Computed values

With r2SCAN on r2SCAN+rVV10 geometries, we obtain for an F atom (bonded to N of the surface) of reacted F2 (split into F (on N) and F (on Hf)) on aminated monoclinic HfO<sub>2</sub>(001) slab with 3.8 NH<sub>2</sub> and 3.8 OH per nm², both in bridge sites (coverage 0.95 per nm²) (remark: the surface is metastable, as it has a lower form; other products may be lower; less sure, as electrons probably drifted into a level that the hole pulls down) a Q<sub>Bader</sub> of F (final state, incl. core-hole charge) of 0.17 e and a change in adsorbate Bader electron population from the ground state to the core-hole state (overestimates electron transfer) of 0.47.

Calculations on an F atom (in C2F3O2; bonded to C; one of 3 alike) of the adsorbed product of the step OH* + CF3COOH → O2CCF3* + H2O on hydroxylated β-Ga2O3(010), with 5.8 terminal OH and 5.8 bridging OH per nm² (coverage 0.73 per nm²) with r2SCAN on r2SCAN+rVV10 geometries (remark: the product may have lower forms) yield an atoms-in-molecules (AIM) charge on F in the ground state of -0.65 e, a Q<sub>Bader</sub> of F (final state, incl. core-hole charge) of 0.09 e and a change in adsorbate Bader electron population from the ground state to the core-hole state (overestimates electron transfer) of 0.09.

With r2SCAN on r2SCAN+rVV10 geometries, we obtain for a surface F atom (bonded to Zn, and to Ti of the adsorbate; level with the adsorbate-free surface's top heavy atom) beside reacted TiCl4 (split into Cl3Ti (on F, O and Zn) and Cl (on Zn)) on fluorinated wurtzite ZnO(10-10) with 11.9 F per nm² (coverage 0.75 per nm²) (remark: the surface is metastable, as it has a lower form; other products may be lower) an atoms-in-molecules (AIM) charge on F in the ground state of -0.69 e and a Q<sub>Bader</sub> of F (final state, incl. core-hole charge) of -0.01 e.

Calculations on a surface F atom (bonded to 2 Al; 0.5 Å below the adsorbate-free surface's top heavy atom) beside reacted CF2 (split into C (on Al and N) and 2 × F (on Al)) on AlN(0001) surface with three F atoms per four surface Al atoms (coverage 1.00 per nm²) with r2SCAN on r2SCAN+rVV10 geometries (remark: the slab has an unscreened polarization field; other products may be lower) yield an atoms-in-molecules (AIM) charge on F in the ground state of -0.89 e and a Q<sub>Bader</sub> of F (final state, incl. core-hole charge) of -0.07 e.

With r2SCAN on r2SCAN+rVV10 geometries, we obtain for an F atom (bonded to Ti of the surface; F-surface Ti 1.81 Å) of reacted NF3 (split into NO (with O from the slab, with no bond to the surface) and 3 × F (on Ti)) on pristine (101) facet of anatase TiO<sub>2</sub> (coverage 0.86 per nm²) (remark: other products may be lower) an atoms-in-molecules (AIM) charge on F in the ground state of -0.66 e, a Q<sub>Bader</sub> of F (final state, incl. core-hole charge) of 0.03 e and a change in adsorbate Bader electron population from the ground state to the core-hole state (overestimates electron transfer) of 0.30.